compound  symmetry  case  theory  result
MnFePdNi  P4mm  (110) surface, 3.8 Å film  PW91  average DOS within approximately ±0.2 eV of the Fermi level 0.863 states/eV per atom; spin polarization near the Fermi level -52.62 %; highest spin moment of any atom 4.131 μ_B
Ge2BiSbTe5  Cm, #8  (010)-oriented surface, 9.2 Å thick film  PET-OMat-S (machine-learned potential)  surface energy per unit area 0.13 J/m2